Compound & Symmetry & Case & Functional & Result \\
\hline
GeN$_8$RaSi$_5$ & Pmn2$_1$ & B dopant on a Si site ($\mathrm{B_{Si}}$) & the study of a defect (r²SCAN, against HSE06's band edges) & dopant E$_{form}$ (mid-gap Fermi level) 0.49 eV \\
Ni3Sb2Se & Cmcm & - & r²SCAN+rVV10 & B$_0$ 128 GPa \\
cerium dialuminide & I4$_1$/amd & - & r²SCAN & net magnetic moment μ 0.0 μ_B/atom \\
AsNThZn & P4/nmm & - & HSE06 & theoretical minimum direct band gap 1.05 eV; theoretical E$_g$^SOC 0.89 eV \\